Calculated properties

Within PBEsol, Li₂K₂SeTe (P4mm) is found to have a calculated band gap of 2.38 eV.

Cd₃Nb (Pm3̄m) was studied in PET-OMat-S (machine-learned potential), where its lowest optical phonon at the zone centre (negative if imaginary) equals 96.83 cm⁻¹.

Within PBEsol, PdZr₆Si₂ (P6̄2m) is found to have an elastic constant C33 of 172.9 GPa, an elastic constant C44 of 67.28 GPa, a Poisson's ratio (Hill average) of 0.303, a longitudinal speed of sound in a polycrystal of 5.574 km/s, a transverse speed of sound in a polycrystal of 2.964 km/s and an elastic Debye temperature of 367.2 K.

ordered Ba₂Sb₀.₇₅As₀.₂₅ (Amm2) was studied in rVV10 (remark: doubtful: it includes the strain energy of another functional's geometry), where its formation energy equals -0.88 eV/atom.